Simulation summary

Within r2SCAN-L, LaBiIn2O6 in Pmn21 (remark: doubtful: it includes the strain energy of another functional's geometry) is found to have a mixing enthalpy with respect to Pnma BiInO3 and Pnma LaInO3 of 4.708 meV atom⁻¹. Within LAK, In4BiLa3O12 in Pm (remark: doubtful: it includes the strain energy of another functional's geometry) is found to have a mixing enthalpy with respect to Pnma BiInO3 and Pnma LaInO3 of 1.974 meV atom⁻¹.